Computed values

amorphous Ga2O3, O atom (bonded to 3 Ga; 3.82 Å from the defect) at an O vacancy (charge +2; the missing O was bonded to 3 Ga; nearest metals Ga at 2.4 Å, Ga at 2.7 Å, Ga at 2.8 Å, Ga at 3.0 Å and Ga at 3.0 Å) by r²SCAN (remark: such values missed their lab check; a learned potential made the glass) → quadrupole coupling C_Q of ¹⁷O 5.90 MHz, field-gradient asymmetry η 0.62